| Crystal | Space group | System | Functional | Remark | Result |
|---|---|---|---|---|---|
| a-InGaZnO₄ at a low density of 5.24 g/cm³ | - | Ga atom (bonded to 4 O at 1.82 to 1.88 Å) (the higher in coupling of 2 such), defect-free, quenched sample 7 | DFT (r2SCAN) | such values missed their lab check; a learned potential made the glass | quadrupole coupling C_Q of ⁷¹Ga 16.2 MHz; field-gradient asymmetry η 0.66 |
| gas-phase DI process e⁻ + Cu(OH)₂ → 2e⁻ + Cu(OH)⁺ + OH | - | - | CCSD(T)//ωB97X-D3(BJ) | not checked against measurements | thermochemical threshold energy at 0 K 12.31 eV |
| gaseous As2H4 | - | name: diarsane | PBE0-D3(BJ)//ωB97X-D3(BJ) | - | vertical ionization energy 8.96 eV; adiabatic ionization energy 8.67 eV |
| α-AlF3(01-12) at its sixfold site | - | ligand transfer F* + GeCl4 → Cl* + GeFCl3, which hands Cl to a top Al atom (originally bonded to 6 F), 1.92 nm² cell | rev-vdW-DF2//r²SCAN+rVV10 | r2SCAN+rVV10 missed its lab check on barriers; a lower path may exist; the barrier may be largely the molecule's release from another site; the saddle may be that of another motion | activation barrier (from the adsorbed state) 0.87 eV; transition-state energy (relative to the separated reactants) 0.32 eV; reverse barrier (from the adsorbed products) 0.98 eV; overall barrier (largest rise from any state to a later one, desorption included) 1.12 eV |
| amorphous InZnO_x (In/Zn = 2/1) | - | Zn atom (bonded to 5 O at 1.96 to 2.35 Å), defect-free, quenched sample 2 | LAK on r²SCAN geometries | such values missed their lab check; a learned potential made the glass | quadrupole coupling C_Q of ⁶⁷Zn 12.0 MHz |
| single Cl-for-Mo substitution 2.4 Å deep in the Si-terminated (10-11) slab of hexagonal MoSi₂ | - | Cl relaxes off the site | r²SCAN+rVV10 on rescaled rev-vdW-DF2 geometries | the same calculation in rev-vdW-DF2 missed its lab check on pure metals; metastable, as a structure with a displaced host atom lies over 1 eV lower; reference state: a host atom moved far off its site | segregation energy (from the like site 4.6 Å deep, negative if this site is favored) 0.13 eV |
| orthorhombic AlCu₃ | #59 | Cu lattice sites left vacant at random, 6.2 per 100 lattice sites, or 8% of the Cu sites, atoms at rest, averaged over directions | PBEsol + Kubo-Greenwood | not checked against measurements; a cell changed shape, which a film might not allow | residual resistivity 15.2 μΩ cm; residual resistivity per defect concentration 2.4 μΩ cm per % of sites |
| a free-standing (110) film of 8 cation layers cut from monoclinic (P21/c) Hf0.5Zr0.5O2 | - | Hf and Zr in alternate planes, bare | HSE06 on r²SCAN+rVV10 geometries | not checked against measurements | surface energy (mean of both faces) 1.4 J/m2; energy relative to the bulk monoclinic (P21/c) phase 429.0 meV per cation; energy of the crystal that it was cut from relative to the bulk monoclinic (P21/c) phase 0.1 meV per cation; magnitude of the difference between its faces' vacuum levels 0.03 eV |
| beta-Si₃N₄ | #176 | Hᵢ defect, with the pure elements as reservoirs | r²SCAN with HSE06 band edges | a lower state may be missing; not checked against measurements | formation energy with Fermi level in mid gap 1.48 eV; most stable charge with Fermi level in mid gap 1 e |
| hydroxylated ZrO₂(-111) in the monoclinic phase, with 4.5 bridging OH/nm² | - | reaction O-H* + MoO2Cl2 → O-MoO2Cl* + HCl at a full inhibitor layer of aniline (bound by aniline + OH* → C6H6N* + H2O; 2.3 per nm²), 1.33 nm² cell, gas at 10 Pa | transition-state theory on r²SCAN+rVV10 | not checked against measurements; from a constrained structure, not a true saddle; the products lie above the transition state; the separated products may be too high; with estimated vibrations | log10 of the net rate per site in s⁻¹, ignoring competing reactions (250 °C) -3.3; log10 of the net rate per site in s⁻¹, ignoring competing reactions (400 °C) 0.4; log10 of the net rate per site in s⁻¹, ignoring competing reactions (550 °C) 1.3 |
| hexagonal NbSi₂ | #180 | off-center substitutional Si at the Nb site | PBEsol + defect scattering theory | not checked against measurements | residual resistivity in the dilute limit (averaged over directions) 56.8 μΩ cm per at.% |
| adsorbed Al atom on W(110) | - | - | RPBE//rev-vdW-DF2 | the same calculation in rev-vdW-DF2 missed its lab check | formation energy (against Al(s)) -0.45 eV |
| cubic Pt | #225 | isolated [111] wire in vacuum, 1.25 nm in diameter,, 55 atoms per repeat | DFT (PBEsol) | - | share of the bulk's bonds lost in the ideal cut (bonds of up to 3.32 Å) 22 %; share of undercoordinated atoms in the ideal cut 65 % |
| 4H-SiC | #186 | Al_C defect, 4H polytype, hexagonal (h) C site, charge +1, 2 unpaired electrons, no free-carrier scattering, averaged over directions | PBEsol (partly with r²SCAN force constants) + T-matrix and Boltzmann transport | the same calculation in r2SCAN missed its lab check on dopants that give free carriers; the defect's scattering is probably a little low; leaves out scattering by the defect's spin or reorientation; from a small supercell, whose images affect the defect strongly; sensitive to a small gap between the defect's levels | lattice thermal conductivity at 300 K (1e17 defects/cm³) 421 W/(m K); lattice thermal conductivity at 300 K (1e18 defects/cm³) 391 W/(m K); lattice thermal conductivity at 300 K (1e19 defects/cm³) 286 W/(m K); lattice thermal conductivity at 300 K (1e20 defects/cm³) 139 W/(m K) |
| monoclinic Ga₂O₃ | - | N_O defect, charge 0, spin 1/2, on the O site with 3 Ga at a mean 1.87 Å, about Cs symmetry, nucleus: O with 3 Ga at 1.84 to 1.95 Å, 2.99 Å from the atom with the most spin, mean of 2 alike | r²SCAN on HSE06 geometries | - | quadrupole coupling eQVzz/h of ¹⁷O 5.07 MHz; net spin on the atom (in its Voronoi cell) 0.011 electrons |
| Si₂O≡Si• centre near the interface of SiO₂ on Si₀.₇₅Ge₀.₂₅(001) pseudomorphically strained to Si | - | 0.7 Å into the Si0.75Ge0.25 from interface 2, total charge 0, reaction: Si-H + HF → Si-F + H2 | r²SCAN+rVV10 | one path at one site in one model; an end point may not be fully relaxed; not checked against measurements | forward barrier 1.23 eV |
| amorphous In-Ga-Zn-O (In:Ga:Zn = 3:1:2) | - | Ga atom (neighbours O at 1.81, 1.84, 1.86 and 1.87 Å; nearest metal Zn at 3.00 Å; 3.27 Å from the defect) at interstitial H (charge +1; as a hydroxyl; nearest metals In at 2.5 Å, Zn at 2.5 Å, Zn at 2.5 Å, Ga at 2.7 Å and Ga at 3.0 Å) | HSE06 on r²SCAN geometries | such values missed their lab check; a learned potential made the glass | quadrupole coupling C_Q of ⁷¹Ga -15.4 MHz; field-gradient asymmetry η 0.85 |
| gas-phase reaction [Mg(OMe)2]2 → 2 Mg(OMe)2 | - | - | a collision-limit estimate on r²SCAN-D4//PBE0-D3(BJ) | not checked against measurements | log10 of an upper bound on the high-pressure rate constant in s⁻¹ (200 °C) -14.5; log10 of an upper bound on the high-pressure rate constant in s⁻¹ (300 °C) -9.2; log10 of an upper bound on the high-pressure rate constant in s⁻¹ (400 °C) -5.4 |
| aqueous [Sb(NO3)(OH)2(H2O)2] | - | distorted square pyramidal, singlet, ligand bound by 1 O; ligand, in any protonation state: nitrate | ωB97M-V/SMD//B3LYP-D4 with no outer waters | - | Wiberg bond order from Sb to the ligand's O 0.28; lowest Wiberg bond order from Sb to hydroxide 0.71; highest Wiberg bond order from Sb to hydroxide 0.74; lowest Wiberg bond order from Sb to water 0.09; highest Wiberg bond order from Sb to water 0.27 |
| a regular As-As bond near the interface of Al2O3 on As-terminated In0.5Ga0.5As(001) | - | 1.2 Å into the In0.5Ga0.5As from interface 2, the lower As-terminated (001) face of In0.5Ga0.5As against Al2O3, total charge 0, reaction: As-As + H2O → As-OH + H-As | RPBE | one path at one site in one model; an end point may not be fully relaxed; a doubtful saddle; no saddle lies above both ends; more than one step, with one saddle converged; not checked against measurements | energy of the transition state relative to the neutral site alone and H2O in the gas 1.14 eV |
| tetragonal Cu₄La₃P₄O₂ | #139 | r2SCAN structure | DFT (PBEsol) | - | mean Fermi velocity 4.72 ×10⁵ m/s |
| the aqueous cleavage of the Ga-P bond of Ga(OH)2(H2O)-PH2 (a cluster model of GaP) by acid hydrolysis with H3O⁺ | - | 3 further explicit waters, etchant at 1 mol/L, hydrolysis | ωB97M-V/SMD//B3LYP-D4 | this method missed its lab check; includes the metal's uptake of water; the metal may hold too few waters | electronic energy of the reactant complex relative to the separated reactants -90.4 kJ/mol; electronic energy of the first transition state relative to the separated reactants (H transfer) -9.9 kJ/mol; electronic energy of the intermediate relative to the separated reactants (with the bond whole and no new group other than water on the metal) -57.7 kJ/mol; electronic energy of the second transition state relative to the separated reactants (Ga-P breaks) -64.3 kJ/mol; electronic energy of the product complex relative to the separated reactants -67.4 kJ/mol |
| H-terminated Si(001)-(2×1) except at the reaction site | - | reaction Si2H6(g) → SiH3* + SiH3* (dissociative adsorption; SiH3 goes to the Si atom and SiH3 to the Sn atom) at the two atoms of one dimer (bare Si and bare Sn), 2.36 nm² cell | HSE06-D3(BJ)//r²SCAN+rVV10 | not checked against measurements | adsorption energy before reaction (negative if bound) -0.69 eV; reaction energy (from the separated reactants to the product, at the best site found) -2.33 eV |
| interstitial F at the Σ5(310)[001] STGB in CsCl-type NiAl | - | 3.86 solute atoms per nm² | PBEsol + Landauer transport | the same calculation in r2SCAN missed its lab check on pure metals' clean boundaries; the solute changed the boundary's structure | specific resistance added to the clean boundary's 0.551 fΩ m²; specific resistance 1.11 fΩ m²; mean electron reflection probability 52.7 %; Landauer conductance per area 0.4756 ×10¹⁵ S/m² |